Calculations on MgScHf2N (space group P4/mmm) with PBEsol yield an elastic constant C33 of 213.2 GPa, an elastic constant C44 of 83.76 GPa, an orientationally averaged unscreened plasma frequency of 4.005 eV, an intraband plasma frequency ω_p (E ∥ ab) of 3.914 eV, a Drude ħω_p (c-axis component) of 4.181 eV and a ρ × λ (directional average) of 14.95 10⁻¹⁶ Ω m².
Calculations on Mo2B (space group P-31m) with HSE06 yield an elastic constant C33 of 463.5 GPa, an elastic constant C44 of 175.7 GPa, a maximum phonon frequency at Γ (simulation cell) of 717.0 cm⁻¹, a Poisson's ratio (Voigt–Reuss–Hill average) of 0.276, a polycrystalline longitudinal sound velocity of 7.380 km/s and a S-wave velocity of the polycrystalline material of 4.104 km/s.
With PBEsol, we obtain for LiGaSe2 (space group P-4m2) an elastic constant C33 of 55.24 GPa, an elastic constant C44 of 15.85 GPa, a Poisson's ratio (Voigt–Reuss–Hill average) of 0.321, a polycrystalline longitudinal sound velocity of 3.866 km/s, a S-wave velocity of the polycrystalline material of 1.986 km/s and a Debye temperature Θ_D from the average sound velocity of 233.9 K.
Calculations on Ba2TaO4 (space group I4/mmm) with PBEsol yield an elastic constant C33 of 214.9 GPa, an elastic constant C44 of 39.31 GPa, a Poisson's ratio (Voigt–Reuss–Hill average) of 0.304, a polycrystalline longitudinal sound velocity of 5.120 km/s, a S-wave velocity of the polycrystalline material of 2.719 km/s and a Debye temperature Θ_D from the average sound velocity of 361.6 K.
With HSE06, we obtain for Sn8PbSi (space group I-4) an elastic constant C33 of 71.70 GPa, an elastic constant C44 of 35.32 GPa, a Poisson's ratio (Voigt–Reuss–Hill average) of 0.243, a polycrystalline longitudinal sound velocity of 3.766 km/s, a S-wave velocity of the polycrystalline material of 2.195 km/s and a Debye temperature Θ_D from the average sound velocity of 224.0 K.
Calculations on Al2TaC3 (space group P-3m1) with HSE06 yield an elastic constant C33 of 446.1 GPa, an elastic constant C44 of 78.04 GPa, a Poisson's ratio (Voigt–Reuss–Hill average) of 0.286, a polycrystalline longitudinal sound velocity of 7.317 km/s, a S-wave velocity of the polycrystalline material of 4.004 km/s and a Debye temperature Θ_D from the average sound velocity of 612.4 K.
Calculations on ZrW2S2Se4 (space group P-3m1) with rVV10 yield an elastic constant C33 of 52.99 GPa, an elastic constant C44 of 16.79 GPa and a Poisson's ratio (Voigt–Reuss–Hill average) of 0.228.
Calculations on WMoRu (space group P4/nmm) with PBEsol yield an elastic constant C33 of 325.3 GPa, an elastic constant C44 of 111.5 GPa, an orientationally averaged unscreened plasma frequency of 4.414 eV, an intraband plasma frequency ω_p (E ∥ ab) of 4.863 eV, a Drude ħω_p (c-axis component) of 3.340 eV and a ρ × λ (directional average) of 10.77 10⁻¹⁶ Ω m².
Calculations on PbHfO3 (space group R3m) with PBEsol yield an elastic constant C33 of 210.7 GPa, an elastic constant C44 of 62.14 GPa, a Poisson's ratio (Voigt–Reuss–Hill average) of 0.297, a polycrystalline longitudinal sound velocity of 4.830 km/s, a S-wave velocity of the polycrystalline material of 2.595 km/s and a Debye temperature Θ_D from the average sound velocity of 357.1 K.
Calculations on Ti2Pt2InBi (space group I-42d) with PBEsol yield an elastic constant C33 of 188.7 GPa, an elastic constant C44 of 53.63 GPa, a maximum phonon frequency at Γ (simulation cell) of 249.6 cm⁻¹, a Poisson's ratio (Voigt–Reuss–Hill average) of 0.342, a polycrystalline longitudinal sound velocity of 4.244 km/s and a S-wave velocity of the polycrystalline material of 2.081 km/s.
With HSE06, we obtain for LaIrIn3 (space group I4mm) an elastic constant C33 of 109.0 GPa, an elastic constant C44 of 27.09 GPa, a Poisson's ratio (Voigt–Reuss–Hill average) of 0.349, a polycrystalline longitudinal sound velocity of 3.513 km/s, a S-wave velocity of the polycrystalline material of 1.692 km/s and a Debye temperature Θ_D from the average sound velocity of 195.1 K.
With HSE06+D3(BJ), we obtain for Zr2Sn3S10 (space group P-3m1) an elastic constant C33 of 45.51 GPa, an elastic constant C44 of 14.23 GPa and a Poisson's ratio (Voigt–Reuss–Hill average) of 0.228.
Calculations on Sr2ZnSe2F2 (space group P-4m2) with WC yield an elastic constant C33 of 76.39 GPa, an elastic constant C44 of 38.15 GPa, a Poisson's ratio (Voigt–Reuss–Hill average) of 0.265, a polycrystalline longitudinal sound velocity of 4.472 km/s, a S-wave velocity of the polycrystalline material of 2.527 km/s and a Debye temperature Θ_D from the average sound velocity of 307.2 K.
With PBEsol, we obtain for TaHfMoRh (space group P4mm) an elastic constant C33 of 354.0 GPa, an elastic constant C44 of 62.72 GPa, an orientationally averaged unscreened plasma frequency of 3.687 eV, an intraband plasma frequency ω_p (E ∥ ab) of 4.073 eV, a Drude ħω_p (c-axis component) of 2.757 eV and a ρ × λ (directional average) of 18.94 10⁻¹⁶ Ω m².
With PBEsol, we obtain for Hf4RhCd (space group P4/mmm) an elastic constant C33 of 137.9 GPa, an elastic constant C44 of 84.61 GPa, an orientationally averaged unscreened plasma frequency of 3.694 eV, an intraband plasma frequency ω_p (E ∥ ab) of 4.184 eV, a Drude ħω_p (c-axis component) of 2.437 eV and a ρ × λ (directional average) of 15.22 10⁻¹⁶ Ω m².
Calculations on Rh4GaAl3 (space group P4/mmm) with PBEsol yield an elastic constant C33 of 321.5 GPa, an elastic constant C44 of 115.8 GPa, a Poisson's ratio (Voigt–Reuss–Hill average) of 0.296, a polycrystalline longitudinal sound velocity of 6.278 km/s, a S-wave velocity of the polycrystalline material of 3.379 km/s and a Debye temperature Θ_D from the average sound velocity of 475.4 K.